Calculated properties

Compound; Symmetry; Functional; Remark; Result
ScPdIn2; I4/mmm; r²SCAN; -; "elongation of the equilibrium shape 1; flatness of the equilibrium shape 1.123; mean surface energy of the equilibrium shape 1.00 J/m²; formation energy of a 5 nm particle -0.459 eV per atom; sphericity of the equilibrium shape 0.95"
Ni7GeAs2; I4/mmm; r²SCAN; with most of the surface rearranged; "elongation of the equilibrium shape 1; flatness of the equilibrium shape 1.1; share of the equilibrium shape on its main form of face 41 %; mean surface energy of the equilibrium shape 1.385 J/m²; formation energy of a 5 nm particle -0.092 eV per atom; sphericity of the equilibrium shape 0.96"
Sr2InTaO6; I4/m; r²SCAN; -; "elongation of the equilibrium shape 1.07; flatness of the equilibrium shape 1; share of the equilibrium shape on its main form of face 17 %; mean surface energy of the equilibrium shape 1.349 J/m²; formation energy of a 5 nm particle -2.826 eV per atom; sphericity of the equilibrium shape 0.95"
ordered YSe0.5S0.5; R3m; r²SCAN; -; "elongation of the equilibrium shape 1.11; flatness of the equilibrium shape 1; share of the equilibrium shape on its main form of face 44 %; mean surface energy of the equilibrium shape 0.754 J/m²; formation energy of a 5 nm particle -1.917 eV per atom; sphericity of the equilibrium shape 0.89"
Zr6N5; C2/m; r²SCAN; -; "elongation of the equilibrium shape 1.02; flatness of the equilibrium shape 1.002; share of the equilibrium shape on its main form of face 67 %; mean surface energy of the equilibrium shape 1.58 J/m²; formation energy of a 5 nm particle -1.604 eV per atom; sphericity of the equilibrium shape 0.81"
Si2Te; Cmcm; optB86b-vdW; -; "elongation of the equilibrium shape 1.21; flatness of the equilibrium shape 2.971; share of the equilibrium shape on its main form of face 63 %; mean surface energy of the equilibrium shape 0.39 J/m²; formation energy of a 5 nm particle 0.139 eV per atom; sphericity of the equilibrium shape 0.72"
Ta4AlGe; I422; r²SCAN; -; "elongation of the equilibrium shape 1; flatness of the equilibrium shape 1.13; share of the equilibrium shape on its main form of face 39 %; mean surface energy of the equilibrium shape 2.42 J/m²; formation energy of a 5 nm particle 0.005 eV per atom; sphericity of the equilibrium shape 0.96"
Bi2InO6; P321; r²SCAN; -; "elongation of the equilibrium shape 1; flatness of the equilibrium shape 1.264; share of the equilibrium shape on its main form of face 47 %; mean surface energy of the equilibrium shape 0.80 J/m²; formation energy of a 5 nm particle -1.096 eV per atom; sphericity of the equilibrium shape 0.94"
Ti4Zn3Ga; Pmmm; r²SCAN; -; "elongation of the equilibrium shape 1.1; flatness of the equilibrium shape 1.01; mean surface energy of the equilibrium shape 1.841 J/m²; formation energy of a 5 nm particle -0.116 eV per atom; sphericity of the equilibrium shape 0.94"
AlB2-type HfB2; P6/mmm; r²SCAN+rVV10; -; "elongation of the equilibrium shape 1; flatness of the equilibrium shape 1.02; mean surface energy of the equilibrium shape 3.522 J/m²; formation energy of a 5 nm particle -0.821 eV per atom; sphericity of the equilibrium shape 0.94"
Zr6C2N; P42/mnm; r²SCAN; -; "elongation of the equilibrium shape 1.18; flatness of the equilibrium shape 1; share of the equilibrium shape on its main form of face 44 %; mean surface energy of the equilibrium shape 2.095 J/m²; formation energy of a 5 nm particle -0.642 eV per atom; sphericity of the equilibrium shape 0.96"
Nb2Se2S; P21/m; r²SCAN+D4; -; "elongation of the equilibrium shape 1.01; flatness of the equilibrium shape 2.48; share of the equilibrium shape on its main form of face 55 %; mean surface energy of the equilibrium shape 0.56 J/m²; formation energy of a 5 nm particle -1.018 eV per atom; sphericity of the equilibrium shape 0.77"
Ni2TiAl; Fm-3m; r²SCAN; -; "elongation of the equilibrium shape 1; flatness of the equilibrium shape 1; mean surface energy of the equilibrium shape 1.993 J/m²; formation energy of a 5 nm particle -0.431 eV per atom; sphericity of the equilibrium shape 0.91"
Nb2CuSi2; Immm; r²SCAN; -; "elongation of the equilibrium shape 1.2; flatness of the equilibrium shape 1.103; share of the equilibrium shape on its main form of face 38 %; mean surface energy of the equilibrium shape 1.89 J/m²; formation energy of a 5 nm particle -0.331 eV per atom; sphericity of the equilibrium shape 0.93"
YAgSe2; P212121; r²SCAN+rVV10; with most of the surface rearranged; "elongation of the equilibrium shape 1.01; flatness of the equilibrium shape 1.01; share of the equilibrium shape on its main form of face 17 %; mean surface energy of the equilibrium shape 0.71 J/m²; formation energy of a 5 nm particle -1.281 eV per atom; sphericity of the equilibrium shape 0.96"
KSrNb2O6; P4/mmm; r²SCAN; -; "elongation of the equilibrium shape 1.01; flatness of the equilibrium shape 1; mean surface energy of the equilibrium shape 1.22 J/m²; formation energy of a 5 nm particle -2.855 eV per atom; sphericity of the equilibrium shape 0.92"
InNb6Te3Se5; P-6; r²SCAN+rVV10; -; "elongation of the equilibrium shape 1.21; flatness of the equilibrium shape 1; share of the equilibrium shape on its main form of face 50 %; mean surface energy of the equilibrium shape 0.92 J/m²; formation energy of a 5 nm particle -0.643 eV per atom; sphericity of the equilibrium shape 0.95"
BaGdAgTe3; Cmcm; r²SCAN+rVV10; -; "elongation of the equilibrium shape 1.06; flatness of the equilibrium shape 1.1; share of the equilibrium shape on its main form of face 38 %; mean surface energy of the equilibrium shape 0.54 J/m²; formation energy of a 5 nm particle -1.339 eV per atom; sphericity of the equilibrium shape 0.907"
Sc2ZrN; Immm; r²SCAN; -; "elongation of the equilibrium shape 1.06; flatness of the equilibrium shape 1.14; share of the equilibrium shape on its main form of face 31.8 %; mean surface energy of the equilibrium shape 1.51 J/m²; formation energy of a 5 nm particle -0.773 eV per atom; sphericity of the equilibrium shape 0.91"
Hf3N; R-3c; r²SCAN; -; "elongation of the equilibrium shape 1.09; flatness of the equilibrium shape 1; mean surface energy of the equilibrium shape 2.16 J/m²; formation energy of a 5 nm particle -0.735 eV per atom; sphericity of the equilibrium shape 0.96"
ordered Hf0.2Zr0.8N; I4/m; r²SCAN; -; "elongation of the equilibrium shape 1; flatness of the equilibrium shape 1; mean surface energy of the equilibrium shape 1.586 J/m²; formation energy of a 5 nm particle -1.753 eV per atom; sphericity of the equilibrium shape 0.81"
Ba5Nb4O15; P-3m1; r²SCAN+rVV10; -; "elongation of the equilibrium shape 1; flatness of the equilibrium shape 1.253; mean surface energy of the equilibrium shape 1.08 J/m²; formation energy of a 5 nm particle -3.158 eV per atom; sphericity of the equilibrium shape 0.94"
Y4NiRh3; Pmmm; r²SCAN; -; "elongation of the equilibrium shape 1; flatness of the equilibrium shape 1.007; mean surface energy of the equilibrium shape 1.33 J/m²; formation energy of a 5 nm particle -0.523 eV per atom; sphericity of the equilibrium shape 0.95"
Zr10Ga3Sb3; P-62m; r²SCAN; -; "elongation of the equilibrium shape 1; flatness of the equilibrium shape 1.093; share of the equilibrium shape on its main form of face 37 %; mean surface energy of the equilibrium shape 1.63 J/m²; formation energy of a 5 nm particle -0.454 eV per atom; sphericity of the equilibrium shape 0.96"
ScTaB4; Immm; r²SCAN+rVV10; -; "elongation of the equilibrium shape 1.01; flatness of the equilibrium shape 1.021; mean surface energy of the equilibrium shape 3.27 J/m²; formation energy of a 5 nm particle -0.721 eV per atom; sphericity of the equilibrium shape 0.92"
beta-Sr2SiO4; -; r²SCAN; -; "elongation of the equilibrium shape 1.022; flatness of the equilibrium shape 1.07; share of the equilibrium shape on its main form of face 19 %; mean surface energy of the equilibrium shape 0.96 J/m²; formation energy of a 5 nm particle -3.190 eV per atom; sphericity of the equilibrium shape 0.94"
InAsS; P21/m; r²SCAN+rVV10; -; "elongation of the equilibrium shape 1.59; flatness of the equilibrium shape 1.16; mean surface energy of the equilibrium shape 0.55 J/m²; formation energy of a 5 nm particle -0.362 eV per atom; sphericity of the equilibrium shape 0.90"
GdZrNi2As2; P63/mmc; r²SCAN; -; "elongation of the equilibrium shape 1; flatness of the equilibrium shape 1.12; mean surface energy of the equilibrium shape 1.518 J/m²; formation energy of a 5 nm particle -0.902 eV per atom; sphericity of the equilibrium shape 0.93"
YAg2; I4/mmm; r²SCAN+rVV10; -; "elongation of the equilibrium shape 1.14; flatness of the equilibrium shape 1; share of the equilibrium shape on its main form of face 25 %; mean surface energy of the equilibrium shape 1.40 J/m²; formation energy of a 5 nm particle -0.081 eV per atom; sphericity of the equilibrium shape 0.95"
AgZn2InTe4; I-42m; r²SCAN+rVV10; -; "elongation of the equilibrium shape 1; flatness of the equilibrium shape 1.009; share of the equilibrium shape on its main form of face 58 %; mean surface energy of the equilibrium shape 0.42 J/m²; formation energy of a 5 nm particle -0.315 eV per atom; sphericity of the equilibrium shape 0.92"
La2W2O9; P-1; r²SCAN; -; "elongation of the equilibrium shape 1.07; flatness of the equilibrium shape 1.22; share of the equilibrium shape on its main form of face 19 %; mean surface energy of the equilibrium shape 0.68 J/m²; formation energy of a 5 nm particle -2.957 eV per atom; sphericity of the equilibrium shape 0.908"
ordered In0.75Ga0.25Te; I-42m; r²SCAN+rVV10; -; "elongation of the equilibrium shape 1.87; flatness of the equilibrium shape 1; share of the equilibrium shape on its main form of face 34 %; mean surface energy of the equilibrium shape 0.346 J/m²; formation energy of a 5 nm particle -0.269 eV per atom; sphericity of the equilibrium shape 0.92"